| crystal | space group | theory | remark | energy of mixing ΔE_mix (reference states: RbCl and RbF, both in space group Fm3̄m) [meV atom⁻¹] |
|---|---|---|---|---|
| Rb₂ClF | P4/mmm, #123 | PET-OMAD-S (machine-learned potential) | doubtful: the cell and its end members may not have kept one structure | 94.05 |